V3Zn6Al2Ga (C2/m, monoclinic), -2.25% (001) biaxial strain / r²SCAN / calculated band gap: 0.0 eV
MgRuO4 (Pnc2), +1.6% biaxial strain in the (001) plane / LDA / calculated band gap: 0.0 eV
Ga6P5Sb (P3m1, trigonal) / revM11 / calculated band gap: 4.7 eV
In2AlP2As (I-4m2), at 3 GPa / DD-RSH-CAM / calculated band gap: 1.9 eV
K2Li2TiSe4 (C222, orthorhombic), sheared by +2.25% between the [100] and [001] axes / r²SCAN / calculated band gap: 2.1 eV
ordered HgS0.5Se0.25Te0.25 (I-4, tetragonal) / HSE / calculated band gap: 0.0 eV
BaBi2Al2O7 (R32, rhombohedral), +1.5% (0001) biaxial strain / TASK / calculated band gap: 5.0 eV
KMg4SbBi2 (P4/mmm, tetragonal), uniaxially strained by +2.4% along [001], zero transverse strain / r²SCAN / calculated band gap: 1.1 eV
In3Al2AsSb4 (R3m), -1.5% biaxial strain in the (0001) plane / B1WC / calculated band gap: 0.4 eV
CaCdAl8O14 (C2, monoclinic), uniaxially strained by +1.5% along [010], zero transverse strain / r2SCAN+D3(BJ) / calculated band gap: 3.9 eV
Cd4Se3S (Amm2) / GAM / calculated band gap: 0.7 eV
Ga2Al3P2Sb3 (R3m) / LDA / calculated band gap: 0.2 eV